DFT results

Within r²SCAN+rVV10, a wurtzite-structured AlN(0001) thin film with ruthenium (0001) top and bottom electrodes shorted together (12 cation planes thick, hcp Ru strained to fit the film, abrupt single-domain model, at the interface that the polarization points away from) (remark: not checked against measurements) is found to have an areal density of contacts from the film's N to the electrode's Ru of 12.0 per nm², a shortest length of contacts from the film's N to the electrode's Ru of 2.18 Å, a mean length of contacts from the film's N to the electrode's Ru of 2.21 Å, an areal density of contacts from the film's Al to the electrode's Ru of 16.0 per nm², a shortest length of contacts from the film's Al to the electrode's Ru of 2.79 Å and a mean length of contacts from the film's Al to the electrode's Ru of 2.91 Å.